Calculated properties

With vdW-DF-cx, we obtain for a neutral missing S atom (next to 2 Hf and 1 Zr) in TaZrHf₂S₈ (space group C2/m) (36-atom supercell) a density of states within about 0.4 eV of the Fermi level of 0.380 states/eV per atom.
Calculations on Co substituting for Ni in Mn4NiAuN2 (space group P-6m2) (1 in 4) with DFT-r2SCAN yield a density of states within about 0.4 eV of the Fermi level of 0.555 states/eV per atom, a spin polarisation near the Fermi level of -13.85 %, a net spin moment of the cell of 52.4 μB and a largest spin moment on one atom of 3.029 μB.
With r2SCAN+rVV10, we obtain for NbW2Ge2Si4 (space group Fmm2) a density of states within about 0.4 eV of the Fermi level of 0.217 states/eV per atom.
Calculations on Hf₂Ge (space group I4/mcm) with DFT-PBEsol yield a density of states within about 0.4 eV of the Fermi level of 0.439 states/eV per atom.
Calculations on Co₃Nb₃GeSi₂ (space group P6̄) with DFT-PBEsol (remark: doubtful: the average over energy may be far from the value at the Fermi level itself, and can even change the other way) yield a density of states within about 0.4 eV of the Fermi level of 0.864 states/eV per atom and a spin polarisation near the Fermi level of -3.55 %.
Calculations on Ba2AuIn4Ge3 (space group C222) with optPBE-vdW yield a density of states within about 0.4 eV of the Fermi level of 0.409 states/eV per atom.
With r2SCAN+SOC, we obtain for Ca at the Nb position in AlNb₂C MAX phase (substitution level 1/16) a density of states within about 0.4 eV of the Fermi level of 0.340 states/eV per atom.
Calculations on Ga at the Ti position in L21 AlCu₂Ti (12.5% Ga-doped) with DFT-HSE06 yield a density of states within about 0.4 eV of the Fermi level of 0.303 states/eV per atom.
With DFT-HSE06, we obtain for Fe at the Al position (next to 4 Rh and 4 Ru) in Al₆CoRh₃Ru₂ (space group Fmmm) (substitution level 1/12) a density of states within about 0.4 eV of the Fermi level of 0.229 states/eV per atom, a spin polarisation near the Fermi level of -6.86 %, a net spin moment of the cell of 5.808 μB and a largest spin moment on one atom of 3.630 μB.
Calculations on a neutral missing Pd atom (next to 10 Mg) in Pd₃Mg₉Sr (space group P1̄) (26-atom supercell) with vdW-DF-cx yield a density of states within about 0.4 eV of the Fermi level of 0.451 states/eV per atom.
With DFT-PBEsol, we obtain for HfTi3C2 (space group P-3m1) a density of states within about 0.4 eV of the Fermi level of 0.829 states/eV per atom.
With DFT-PBEsol, we obtain for Mg at the Nb position in MAX-phase niobium gallium carbide (substitution level 1/16) a density of states within about 0.4 eV of the Fermi level of 0.377 states/eV per atom.
With DFT-HSE06, we obtain for Cu at the Ge position (site 1 of 2) in Pt₂Ge (space group P31m) (substitution level 1/9) a density of states within about 0.4 eV of the Fermi level of 0.276 states/eV per atom.
Calculations on a neutral missing Ni atom in 2H-silver nickelate (space group P6₃/mmc) (32-atom supercell) with r2SCAN+rVV10 (remark: doubtful: the cells may differ in a second way, such as a distortion that only some of them made, so their differences needn't come from the stated change) yield a density of states within about 0.4 eV of the Fermi level of 0.330 states/eV per atom, a spin polarisation near the Fermi level of 63.81 % and a largest spin moment on one atom of 1.145 μB.
Calculations on RuHfLa₂As₂O₂ (space group P4̄m2) with vdW-DF yield a density of states within about 0.4 eV of the Fermi level of 0.275 states/eV per atom.
With r2SCAN+SOC, we obtain for TaHf₂C₂N (space group P3m1) a density of states within about 0.4 eV of the Fermi level of 0.258 states/eV per atom.